Calculated properties

| Compound | Space group | Case | Method | Remark | Result |
|---|---|---|---|---|---|
| NiRu3Sc2 | R-3m | neutral interstitial O, 24-atom cell | DFT (r2SCAN) | - | near-Fermi-level density of states (DOS, window half-width ≈ 0.4 eV) 0.793 states/eV per atom |
| SnSrRb2Te4 | I-42m | (100) slab, 13.0 Å film | DFT (PBEsol) | - | ionisation energy 5.20 eV |
| AgSeO3 | P21/m | nanosheet, 2 layers | HSE06+D3(BJ) | - | theoretical Eg 0.00 eV |
| Ti5NiSb3 | P63/mcm | Mg substituting for Ti (8-fold site), 1 in 20 | hybrid DFT (HSE06) | - | substitutional energy 1.53 eV |
| InRh2Ba | R-3m | (11-20) slab, 11.5 Å film | r²SCAN+SOC | - | theoretical Eg 0.00 eV |
| ordered Ta0.8Nb0.2 | I4/m | (001) slab, 11.5 Å film | DFT (PBEsol) | - | E_surf 2.80 J m⁻² |
| Pt4Ca4SiGe3 | R3 | - | DFT (PBEsol) | - | bulk modulus K 82 GPa |
| MoTi2C3 | Pnma | Ta replacing Ti (site 1 of 2), 1 in 16 | hybrid DFT (HSE06) | doubtful: the cell isn't fully relaxed | substitutional energy 0.61 eV |